## YAu8Al4 in I4/mmm
r2SCAN meta-GGA results
imaginary dielectric function ε_2 (interband only) at 3 eV: 9.5
imaginary dielectric function ε_2 (interband only) at 5 eV: 5.8

## Pd5Cu2Au in Immm
r2SCAN meta-GGA results
imaginary dielectric function ε_2 (interband only) at 0.5 eV: 96
imaginary dielectric function ε_2 (interband only) at 0.75 eV: 55
imaginary dielectric function ε_2 (interband only) at 1 eV: 44
imaginary dielectric function ε_2 (interband only) at 1.25 eV: 33
imaginary dielectric function ε_2 (interband only) at 1.5 eV: 27
imaginary dielectric function ε_2 (interband only) at 2 eV: 20